InAlPBi [R3m, no. 160], -1.5% (0001) biaxial strain by LDA (remark: doubtful) => density of states within about 0.2 eV of the Fermi level 0.020 states/eV per atom
Ta3W2C5 [Immm, no. 71], -0.5% (001) biaxial strain by PBE => volume 10.8 Å³/atom
Hf2Ti3CN4 [C2/m, no. 12], +1% (100) biaxial strain by PET-OMat-S (machine-learned potential) => energy relative to the unstrained cell 3.658 meV/atom, mean in-plane stress, positive in tension 5.346 GPa
TaWN2 [P3m1], +4.5% biaxial strain in the (0001) plane by SevenNet-0 (machine-learned potential) => volume 13.2 Å³/atom
CdHg5Te6 [C2] by HSE06@PBE => theoretical smallest direct gap 0.896 eV
rock-salt boron phosphide by GFN1-xTB (tight binding) => density of states within about 0.2 eV of the Fermi level 0.385 states/eV per atom, mean Fermi velocity 11.15 10⁵ m/s, energy relative to the wurtzite structure 938.9 meV/atom
SrPbTi2O6 [P4/mmm], P4/mmm order with 67% unlike pairs by PBE => energy relative to the Fm-3m order 0.757 meV/atom
24R-SiC [R3m], +2% biaxial strain in the (0001) plane by mBJ => theoretical smallest direct gap 3.785 eV [expt.: unstrained SiC (cubic, F-43m): smallest direct gap = 6.0 eV (300 K)]
Pd4Al3Ga [R3, no. 146] by PET-MAD-S 1.6 (machine-learned potential) => shear modulus (Hill average) 62.93 GPa, Young's modulus (Hill average) 164.2 GPa, elastic constant C11 222.4 GPa, elastic constant C12 97.44 GPa, elastic constant C13 98.36 GPa, elastic constant C33 230.4 GPa
CaFCl [P63/mmc], +2% biaxial strain in the (11-20) plane, other dimensions held by PBE => lowest optical phonon at the zone centre (negative if imaginary) -39.61 cm⁻¹, mean electronic relative permittivity 2.867, long-wavelength refractive index (mean over directions) 1.693 [expt.: unstrained CaFCl (rorisite, P4/nmm): refractive index = 1.668 (at 589 nm, in the basal plane)]
NiFe [P4/nmm, no. 129], relaxed from Cmme by PBE => density of states within about 0.2 eV of the Fermi level 0.891 states/eV per atom, mean Fermi velocity 3.126 10⁵ m/s, spin polarisation near the Fermi level -45.58 %, largest spin moment on one atom 2.540 μB, energy relative to the P4/nmm structure -1.44 meV/atom [expt.: Fe0.5Ni0.5 (alloy, Fm-3m): ordered moment = 2.6 μB (for Fe, neutron diffraction and magnetometry)]
SrCaCu2O4 [P4/mmm, no. 123] by SevenNet-l3i5 (machine-learned potential) => elastic constant C44 37.78 GPa
ScLiSTe [Pmm2, no. 25] by PBEsol => lowest optical phonon at the zone centre (negative if imaginary) 76.08 cm⁻¹
Ga5PSb4 [I-4, no. 82] by PET-MAD-S 1.6 (machine-learned potential) => volume 26.9 Å³/atom
Nb2TiRe [P2/m, no. 10], -1.2% (001) biaxial strain by PBE => volume 16.5 Å³/atom
InGaPSb [P3m1, no. 156], applied [1-100]–[11-20] shear of +3% by PET-OMAD-S (machine-learned potential) => energy relative to the unstrained cell 1.090 meV/atom, shear stress 0.441 GPa